Computed values

| crystal | symmetry | system | theory | remark | result |
|---|---|---|---|---|---|
| Ag2CuTeS3Cl | Cm, monoclinic | - | PBEsol | - | computed min. direct gap 1.094 eV |
| MoTi3Se8 | P-6m2, hexagonal | in the unit cell of W3MoSe8 | rVV10 | - | mean distance to the closest neighbouring atom 2.561 Å; average distance from the Ti site to its 6 nearest neighbors 2.559 Å |
| ordered PbSe0.5Te0.5 | R-3m, rhombohedral | - | PET-OMAD-S (machine-learned potential) | - | heat of formation -0.4 eV per atom |
| MgGeN2 | R-3m, rhombohedral | in the unit cell of MgSnN2 | PBEsol | doubtful | mean electronic dielectric constant ε∞ 8.075; directionally averaged long-wavelength refractive index 2.842 |